A Bi–Cl defect pair (Bi_{Si}–Cl_{i}) in silicon-I (charge 0, C1 but nearly Cs symmetry, atom: the defect's Cl, with 1 Si and 1 Bi as neighbours) was studied in r²SCAN (remark: may depend on the cell's size and k-points), where its angle at the chlorine atom between its bonds to Si and Bi equals 142 °.

Within r²SCAN, an interstitial O2 molecule in amorphous InGaZnO4 (at a site beside a void where it rests at charge 0 as a triplet O2 molecule, with O bonded to Zn at 2.47 Å, and O bonded to In at 2.52 Å, In at 2.59 Å, Fermi level at the conduction band minimum, against O2 gas) (remark: a learned potential made the glass; not checked against measurements, and a related check on crystals missed; without dispersion; one site in one model) is found to have a charged-state formation energy (q = 0) of 0.78 eV, a charged-state formation energy (q = -1) of 0.10 eV and a charged-state formation energy (q = -2) of -0.25 eV.

Within rev-vdW-DF2//r²SCAN+rVV10, H2O adsorbed on amorphous Si2N2O with 1.7 NH2, 3.4 OH and 3.4 NH per nm² (coverage 0.85 per nm², intact) (remark: not checked against measurements; one small patch, and a learned potential made the glass; the surface is metastable, as it has a lower form) is found to have a binding energy to the surface (negative if bound) of -0.83 eV.

An O atom (bonded to 2 In and 2 Zn; to 2 In and 1 Zn without the defect; 2.94 Å from the defect) at interstitial H (charge +1; as a hydroxyl; nearest metals Zn at 2.5 Å, Zn at 2.5 Å, Zn at 2.6 Å, Zn at 2.6 Å and Zn at 2.6 Å) in amorphous In-Zn oxide (In:Zn = 1:3) was studied in r²SCAN (remark: such values missed their lab check; a learned potential made the glass; includes a lasting rearrangement of the glass; the sign means little, as η is near 1), where its ¹⁷O NMR quadrupolar coupling parameter C_Q equals -3.28 MHz and its electric field gradient asymmetry parameter equals 0.92.

Ga on Si's site in β-Si3N4 (P63/m) was studied in HSE, where its d_min(Ga–N), q = 0 equals 1.85 Å and its distance of the Ga atom from the lattice site, charge 0 equals 0.10 Å.

ruthenium cluster (n = 5) on a bare MgO(100) substrate (most stable isomer not lying flat on the surface) was studied in r²SCAN+rVV10, where its minimum Ru-Ru interatomic distance in the cluster equals 2.24 Å, its minimum distance to surface O atoms equals 2.18 Å, its q_B(cluster) equals -0.51 e, its net Hirshfeld spin moment of the cluster equals 7.4 μB and its binding energy of the cluster to the surface, relative to the free cluster in the same frozen geometry (positive if bound) equals 4.56 eV.

Within r²SCAN, interstitial Si in 4H-SiC (P63mc) (net spin 1 μB at charge +1 and 0 μB at charge 0) (remark: a lower state was found; one charge is never the lowest (negative U); such values missed their lab check) is found to have a relaxation energy in charge state +1, from the equilibrium geometry of charge state 0 of 0.40 eV, a mean number of phonons emitted (Huang–Rhys factor) on relaxing in charge state +1 from the charge 0 geometry of 6.1, an effective phonon frequency ħΩ for charge state +1 in the +1/0 configuration coordinate diagram of 58 meV, a relaxation energy in charge state 0, from the equilibrium geometry of charge state +1 of 0.39 eV, a mean number of phonons emitted (Huang–Rhys factor) on relaxing in charge state 0 from the charge +1 geometry of 5.8 and an effective phonon frequency ħΩ for charge state 0 in the +1/0 configuration coordinate diagram of 59 meV.

[Bi(C3H4N2)(H2O)7]³⁺ dissolved in water (dodecahedral, singlet, ligand bound by 1 ring N, protonated at ring N; ligand, in any protonation state: imidazole) was studied in ωB97M-V/SMD//B3LYP-D4 with no outer waters, where its highest occupied MO energy equals -9.560 eV, its lowest virtual orbital energy ε_L (possibly a diffuse state) equals 0.361 eV, its solvation free energy (continuum model) equals -1690.5 kJ/mol and its total dipole moment (COM origin) equals 7.49 D.

Within r²SCAN+rVV10, tetragonal P42/nmc HfO2 with Ta substituting 12.5% of the cation sites and N substituting 6.25% of the anion sites (fully relaxed Hf28Ta4O60N4 supercell, one special quasi-random structure) (remark: the tetragonal cell is distorted, and is tetragonal only on average) is found to have a CN_eff(N) of 3.3 and a mean bond distance of N to its bonded neighbours of 2.070 Å.

Within r²SCAN, a Zn atom (bonded to 4 O; 3.51 Å from the defect) at interstitial H (charge -1; as H on metal; nearest metals Ga at 1.5 Å, Zn at 2.5 Å, In at 2.5 Å, Ga at 3.0 Å and Zn at 3.4 Å) in amorphous mixed oxide of indium, gallium and zinc in the atomic proportions 1:3:2 (remark: such values missed their lab check; a learned potential made the glass; usually not the lowest form at this charge) is found to have an electric quadrupole interaction constant C_Q(⁶⁷Zn) of 23.9 MHz and an electric field gradient asymmetry parameter of 0.26.

an added Mo atom in a-Zr2Al2O7 (charge state 0, ground-state site in each structural model, averaged over models) was studied in r²SCAN (remark: a learned potential made the glass), where its Bader charge on the Mo atom equals 0.85 e and its net spin magnetization equals 0 μB.

Within PBEsol (partly with r²SCAN force constants) + T-matrix and Boltzmann transport, substitutional Al on the In site in bixbyite indium(III) oxide (indium site of S6 point symmetry, charge q = +2, scattering from mobile carriers omitted, [defect] = 1 × 10²⁶ m⁻³) (remark: the same calculation in r2SCAN missed its lab check on dopants that give free carriers; rough, as an atom is too loosely held to be harmonic) is found to have a lattice thermal conductivity at 300 K with defect scattering from the mass difference only of 12.3 W/(m·K).